DFT (r2SCAN) predicts that Hf<sub>5</sub>Ge<sub>3</sub>B [#193] (ISPIN = 1) has a volume per atom of 17 A^3/atom.

DFT (r2SCAN) predicts that a (10-13) slab of MoNiP<sub>2</sub> [#194] (ISPIN = 1) has a surface energy per unit area of 1.6 J m⁻².